DFT results

A Mo atom (in C5MoO5; bonded to 5 C, and to N of the surface) of the adsorbed product of the step Mo(CO)6 → Mo(CO)5* + CO on NH2- and NH-covered beta-phase Si3N4(0001) (6.0 and 6.0 per nm², respectively) (adsorption density 0.67 nm⁻²) was studied in HSE06 ΔSCF on r²SCAN+rVV10 geometries (remark: not checked against measurements; the product may have lower forms; less sure for a transition metal in a compound), where its core-level Mo 3d5/2 binding-energy shift (relative to Mo bonded to 6 C in gaseous hexacarbonylmolybdenum) equals -2.41 eV. Within RPBE//rev-vdW-DF2, adsorbed layer of C atoms on Ru(10-11) (slab area 0.93 × 10⁻¹⁴ cm² per cell) (remark: the surface itself rearranges) is found to have a mean formation energy per adsorbate (11.9 per nm², against CH4(g) and H2(g)) of 1.97 eV, a mean formation energy per adsorbate (13.0 per nm², against CH4(g) and H2(g)) of 1.99 eV and a mean formation energy per adsorbate (15.1 per nm², against CH4(g) and H2(g)) of 2.09 eV. Within dielectric-dependent r²SCAN hybrid on r²SCAN geometries, the Shockley partial of 30° character in boron monoarsenide (BAs) (F-43m, #216) (Burgers vector 1/6⟨112⟩, line along ⟨110⟩, glide plane (111), core structure: shuffle set, without the glide set's core column, dipole array with cores 16 Å apart) (remark: not checked against measurements) is found to have a line energy (core, elastic and stacking fault parts, mean of the As and B cores) of 1.368 eV/Å. A vacancy of Si in zinc-blende SiGe (F-43m) (an ordered alloy, net spin 2 μB at charge 0 and 3 μB at charge -1, in a metastable form at charge 0) was studied in DD-r²SCAN (remark: the spin is unsure), where its transition level above valence band (0/-1) equals 0.33 eV and its transition level below conduction band (0/-1) equals 0.77 eV. Within LAK on r²SCAN geometries, an O atom (bonded to 4 In; 3.02 Å from the defect) at an O vacancy (charge 0; the missing O was bonded to 3 In; nearest metals In at 1.7 Å, In at 2.0 Å, In at 2.1 Å, In at 3.7 Å and In at 3.7 Å) in amorphous indium-gallium oxide (3:1 In:Ga) (remark: such values missed their lab check; a learned potential made the glass; the structure isn't a minimum in HSE06; it may ionize in a larger cell; the sign means little, as η is near 1) is found to have a quadrupole coupling C_Q of ¹⁷O of 1.98 MHz. the bond scission of adsorbed CH3CH(CH3)N that gives CH3C(CH3)N* and H* on copper (111) was studied in rev-vdW-DF2 (remark: this method missed its lab check), where its activation barrier from the adsorbed reactant equals 0.96 eV. Within RPBE//rev-vdW-DF2, H2 adsorbed on Mo(110) precovered with 10.7 O per nm² (1.12 nm² cell) (remark: the same calculation in rev-vdW-DF2 missed its lab check on clean surfaces; it may split as it lands; the layer has a lower arrangement that the search missed) is found to have a change in adsorption energy from the clean surface (positive if weaker) of 0.22 eV. The etch step (*Ge)2(*SiH)SiH + H2O2(g) → (*Ge)(*SiH)SiH(OH) + *Ge(OH) (H2O2 breaking the Si-Ge back bond; Ge in place of two of the site's Si neighbours) on Si(100)-(2×1), with one H on each dimer atom (1.18 nm² cell) was studied in transition-state theory on r²SCAN+rVV10 (remark: this method missed its lab check on barriers; a lower path may exist; a structure isn't fully relaxed), where its log10 of the rate of crossing the barrier in s⁻¹ (from the gas at 1 Torr, per free site, 25 °C) equals -8.2, its log10 of the rate of crossing the barrier in s⁻¹ (from the gas at 1 Torr, per free site, 250 °C) equals -3.7, its log10 of the rate of crossing the barrier in s⁻¹ (from the gas at 1 Torr, per free site, 600 °C) equals -1.0, its log10 of the rate constant of crossing the barrier in s⁻¹ (from the adsorbed state, 25 °C) equals -2.5, its log10 of the rate constant of crossing the barrier in s⁻¹ (from the adsorbed state, 250 °C) equals 3.8 and its log10 of the rate constant of crossing the barrier in s⁻¹ (from the adsorbed state, 600 °C) equals 7.2. Within LAK on r²SCAN geometries, a Ga atom (bonded to 5 O; to 4 O without the defect; 3.57 Å from the defect) at interstitial H (charge -1; as a hydroxyl; nearest metals Zn at 2.4 Å, Ga at 2.4 Å, Ga at 2.8 Å, Ga at 3.4 Å and Ga at 3.6 Å) in melt-quenched amorphous InGaZnO4 (quench rate 270 K/ps) (remark: such values missed their lab check; a learned potential made the glass; metals trap two of the electrons, and in HSE06 such forms are almost never as stable as charge +1; includes a lasting rearrangement of the glass) is found to have a quadrupole coupling C_Q of ⁷¹Ga of -25.3 MHz. Within PBEsol on r²SCAN+rVV10 geometries, rutile TiO2 ((110) film clamped to the lattice of IrO2, space group Cmm2, the ideal rutile cell's axes a ≤ b) (remark: this method missed its lab check) is found to have an optical permittivity along a of 7.39, an optical permittivity along b of 7.39 and an optical permittivity along c of 7.43. Within r²SCAN + Kubo-Greenwood on PBEsol geometries, antisite mixing between the sublattices of iridium monosilicide (IrSi) (Pnma, #62) (chemical long-range order 0.90 on a scale from 0 for random to 1 for ordered, stationary atoms, mean over directions) (remark: not checked against measurements; part may come from the host's own distortion; a cell changed shape, which a film might not allow) is found to have a residual resistivity of 244 μΩ cm. A surface N atom (bonded to 2 Al, and to W of the adsorbate; 0.2 Å above the adsorbate-free surface's top heavy atom; one of 2 alike) beside reacted WF6 (split into F4W (on Al and N) and 2 × F (on Al)) on clean AlN(10-10) (adsorption density 1.08 nm⁻²) was studied in r²SCAN on r²SCAN+rVV10 geometries (remark: other products may be lower), where its Bader charge of N (ground state) equals -1.70 e and its Bader charge of N (with the core hole, counting its charge) equals -1.39 e.